Computed values

Compound, Space group, Case, Theory, Remark, Result
NbHf3C2Si2, "P3m1, no. 156", "neutral Hf antisite on the Nb site (HfNb), 32-atom supercell", DFT-r2SCAN, -, mean outward shift of the defect site's first shell of neighbours 0.012 Å; largest shift of a host atom 0.110 Å
AuCo2Se4, "I41/amd, no. 141", "Cl-on-Se substitution (ClSe), substituted fraction x = 1/16", SG4, doubtful: it includes the strain energy of another functional's geometry, substitution energy 0.33 eV
AlCoRuTi, "F-43m, no. 216", -, SevenNet-0 (machine-learned potential), without LO-TO splitting, top optical phonon 273 cm-1
NiCsC2N2Br, "I4/mmm, no. 139", "neutral Ni antisite on the Br site (NiBr), 28-atom supercell", DFT-r2SCAN, -, net spin moment of the cell 5 μB; largest spin moment on one atom 1.629 μB